Simulation summary

According to PBE+D3(BJ), a 2D slab of Bi2Te2Se (2L, θ = 180°, Te atop Te) has an interlayer binding energy of the bilayer of 0.229 J/m^2. At the PBE+D3(BJ) level, a sheet of SnS2 (two layers, parallel, S over Sn) shows an interlayer binding energy of the bilayer of 0.283 J/m^2. At the PBE+D3(BJ) level, a 2D slab of MoSeTe (2L, parallel, top-layer Te over bottom-layer Se) shows an interlayer binding energy of the bilayer of 0.365 J/m^2. At the DFT (LDA) level, a 2D slab of dibismuth triselenide (2L, θ = 0°, Se aligned over a deeper Se atom) shows an interlayer binding energy of the bilayer of 0.289 J/m^2. According to PET-OMAD-S+D3(BJ) (machine-learned potential), a 2D slab of tungsten(IV) sulfide (parallel-stacked bilayer, S on top of S) has an interlayer binding energy of the bilayer of 0.618 J/m^2. At the r²SCAN+D3(BJ) level, a sheet of Sb2Se2Te (two layers, parallel, Se over Te) shows an interlayer binding energy of the bilayer of 0.330 J/m^2. According to rev-vdW-DF2, a sheet of GaSe (two layers, turned 180°, Se over Se) has an interlayer binding energy of the bilayer of 0.159 J/m^2. According to PBE+D3(BJ), a sheet of PtSSe (two layers, parallel, Se over Pt) has an interlayer binding energy of the bilayer of 0.433 J/m^2. According to vdW-DF-C09, a 2D slab of BiSbSe3 (bilayer, 180° twist, Se on top of Sb) has an interlayer binding energy of the bilayer of 0.402 J/m^2. At the rev-vdW-DF2 level, a 2D slab of boron antimonide (2L, parallel, top-layer Sb over bottom-layer B) (remark: doubtful) shows an interlayer binding energy of the bilayer of 0.508 J/m^2. According to PET-OMat-S+D3(BJ) (machine-learned potential), a 2D slab of indium(II) selenide (parallel-stacked bilayer, Se on top of Se) has an interlayer binding energy of the bilayer of 0.185 J/m^2. At the rev-vdW-DF2 level, a 2D slab of molybdenum(IV) telluride (bilayer, 180° twist, Te above a hollow site) shows an interlayer binding energy of the bilayer of 0.299 J/m^2. According to CHGNet 0.3.0+D3(BJ) (machine-learned potential), a 2D slab of WSeTe (2L, parallel, top-layer Te over bottom-layer Se) has an interlayer binding energy of the bilayer of 0.420 J/m^2. At the PET-OMAD-S+D3(BJ) (machine-learned potential) level, a 2D slab of BiSbSTe2 (2L, parallel, top-layer Te over bottom-layer S) shows an interlayer binding energy of the bilayer of 0.673 J/m^2. At the PET-OMat-S+D3(BJ) (machine-learned potential) level, a 2D slab of zirconium disulphide (2L, parallel, top-layer S over bottom-layer Zr) shows an interlayer binding energy of the bilayer of 0.352 J/m^2. At the PET-OMat-S+D3(BJ) (machine-learned potential) level, a sheet of Zn2PBr (two layers, turned 180°, Br over Zn) shows an interlayer binding energy of the bilayer of 0.280 J/m^2.